First-principles data

Os on Ge's site in rutile GeO2 (space group P42/mnm) (charge 0, spin 1, about D2h symmetry, nucleus: Ge with 6 O at 1.86 to 1.91 Å, 3.46 Å from the atom with the most spin, mean of 4 alike) was studied in r²SCAN on HSE06 geometries, where its quadrupole coupling eQVzz/h of ⁷³Ge equals 16.3 MHz and its net spin on the atom (in its Voronoi cell) equals 0.005 electrons.

Within PBEsol on HSE06 geometries, a defect pair of Ge substituting for Y and an O vacancy in cubic yttrium sesquioxide (charge 0, spin 1/2, on the Y site with 6 O at a mean 2.28 Å, about C1 symmetry, nucleus: Ge with 2 O at 1.92 Å, part of the defect and with the most spin) (remark: this charge is never the stable one) is found to have a quadrupole coupling eQVzz/h of ⁷³Ge of 32.4 MHz and a net spin on the atom (in its Voronoi cell) of 0.351 electrons.

Ge on In's site next to Zn on In's site in bixbyite In2O3 (space group Ia-3) (charge +1, spin 1/2, on the In site with 6 O at a mean 2.18 Å and the In site with 6 O at a mean 2.19 Å, about C1 symmetry, nucleus: Ge with 6 O at 1.89 to 1.98 Å, part of the defect, 5.23 Å from the atom with the most spin) was studied in r²SCAN on HSE06 geometries (remark: a lower, rearranged state exists; the sign means little, as η is near 1), where its quadrupole coupling eQVzz/h of ⁷³Ge equals -12.1 MHz.

Within DD-PBE0 on HSE06 geometries, a defect pair of Ge substituting for Si and Zr substituting for Si in α-quartz silicon(IV) oxide (charge -1, spin 1/2, about C1 symmetry, nucleus: Ge with 4 O at 1.80 to 1.95 Å, part of the defect and with the most spin) (remark: a lower, rearranged state exists) is found to have a quadrupole coupling eQVzz/h of ⁷³Ge of 44.4 MHz and a net spin on the atom (in its Voronoi cell) of 0.554 electrons.